First-principles data

BaCu2SnS4 (CBTS) (P3121, trigonal) was studied in Boltzmann equation in r²SCAN, where its fractional contribution of intermode tunnelling to κph at T = 300 K from the phonon Boltzmann equation in r2SCAN equals 11 %, its κl,avg (300 K, phonon BTE, r2SCAN) equals 1.84 W/(m·K), its lattice thermal conductivity anisotropy κ_max/κ_min at 300 K (r2SCAN) equals 1.1, its lowest directional κL at 300 K (r2SCAN) equals 1.78 W/(m·K) and its mean fractional phonon linewidth ⟨Γ/ω⟩ at T = 300 K from r²SCAN equals 4.2 %.
Within DFT (r2SCAN), LaSb5O12 (R-3m, rhombohedral) is found to have a fractional contribution of intermode tunnelling to κph at T = 300 K from the phonon Boltzmann equation in r2SCAN of 5 %, an anisotropy factor κ_lat(max)/κ_lat(min) at T = 300 K from the BTE with the r2SCAN meta-GGA of 1.68, a lowest principal lattice thermal conductivity at 300 K from the phonon Boltzmann equation with r2SCAN force constants of 3.66 W/(m·K), a mean relative phonon linewidth at 300 K (BTE, r2SCAN) of 1.5 %, a κL along the highest-κ direction at 300 K (r2SCAN, BTE) of 6.15 W/(m·K) and a r2SCAN BTE mean free path Λ50 at 50% thermal conductivity accumulation at 300 K of 43.9 nm.
Experimentally, InN (wurtzite, P63mc) has a thermal conductivity of 1 W/(cm K) (300 K). rock-salt indium nitride (Fm-3m, cubic) was studied in Boltzmann equation in r²SCAN, where its fractional contribution of intermode tunnelling to κph at T = 300 K from the phonon Boltzmann equation in r2SCAN equals 2 %, its κl,avg at T = 300 K (r²SCAN) equals 14.4 W/(m·K), its anisotropy factor κ_lat(max)/κ_lat(min) at T = 300 K from the BTE with the r2SCAN meta-GGA equals 1.00, its lowest principal lattice thermal conductivity at 300 K from the phonon Boltzmann equation with r2SCAN force constants equals 14.38 W/(m·K) and its mean relative phonon linewidth at 300 K (BTE, r2SCAN) equals 4.6 %.
rhombohedral aluminum fluoride was studied in DFT (r2SCAN), where its fractional contribution of intermode tunnelling to κph at T = 300 K from the phonon Boltzmann equation in r2SCAN equals 3 %, its lattice thermal conductivity anisotropy κ_max/κ_min at 300 K (r2SCAN) equals 1.4, its lowest directional κL at 300 K (r2SCAN) equals 18.18 W/(m·K), its mean fractional phonon linewidth ⟨Γ/ω⟩ at T = 300 K from r²SCAN equals 1.0 %, its κL along the highest-κ direction at 300 K (r2SCAN, BTE) equals 25.54 W/(m·K) and its r2SCAN BTE mean free path Λ50 at 50% thermal conductivity accumulation at 300 K equals 12.6 nm.
Within Boltzmann equation in r²SCAN, ScAlCO (P63mc, hexagonal) is found to have a fractional contribution of intermode tunnelling to κph at T = 300 K from the phonon Boltzmann equation in r2SCAN of 1 %, a κl,avg at T = 300 K (r²SCAN) of 26.4 W/(m·K), an anisotropy factor κ_lat(max)/κ_lat(min) at T = 300 K from the BTE with the r2SCAN meta-GGA of 1.17, a lowest principal lattice thermal conductivity at 300 K from the phonon Boltzmann equation with r2SCAN force constants of 23.68 W/(m·K) and a mean relative phonon linewidth at 300 K (BTE, r2SCAN) of 0.9 %.
Within Boltzmann equation in r²SCAN, MgHg(CO3)2 (R-3, rhombohedral) is found to have a fractional contribution of intermode tunnelling to κph at T = 300 K from the phonon Boltzmann equation in r2SCAN of 8 %, a κl,avg at T = 300 K (r²SCAN) of 4.31 W/(m·K), an anisotropy factor κ_lat(max)/κ_lat(min) at T = 300 K from the BTE with the r2SCAN meta-GGA of 1.31, a lowest principal lattice thermal conductivity at 300 K from the phonon Boltzmann equation with r2SCAN force constants of 3.56 W/(m·K) and a mean fractional phonon linewidth ⟨Γ/ω⟩ at T = 300 K from r²SCAN of 2.3 %.
Measurements on NaAlSi2O6 (C2/c) find a thermal conductivity of 6.661 W/(m K) (jadeite). NaAlSi2O6 jadeite was studied in Boltzmann equation in r²SCAN, where its fractional contribution of intermode tunnelling to κph at T = 300 K from the phonon Boltzmann equation in r2SCAN equals 7 %, its κl,avg at T = 300 K (r²SCAN) equals 8.89 W/(m·K), its anisotropy factor κ_lat(max)/κ_lat(min) at T = 300 K from the BTE with the r2SCAN meta-GGA equals 1.48, its lowest principal lattice thermal conductivity at 300 K from the phonon Boltzmann equation with r2SCAN force constants equals 7.54 W/(m·K) and its mean relative phonon linewidth at 300 K (BTE, r2SCAN) equals 1.4 %.
AcCoN3 (C2/m) was studied in DFT (r2SCAN), where its fractional contribution of intermode tunnelling to κph at T = 300 K from the phonon Boltzmann equation in r2SCAN equals 6 %, its anisotropy factor κ_lat(max)/κ_lat(min) at T = 300 K from the BTE with the r2SCAN meta-GGA equals 2.12, its lowest principal lattice thermal conductivity at 300 K from the phonon Boltzmann equation with r2SCAN force constants equals 1.77 W/(m·K), its mean relative phonon linewidth at 300 K (BTE, r2SCAN) equals 3.2 %, its κL along the highest-κ direction at 300 K (r2SCAN, BTE) equals 3.76 W/(m·K) and its r2SCAN BTE mean free path Λ50 at 50% thermal conductivity accumulation at 300 K equals 24.6 nm.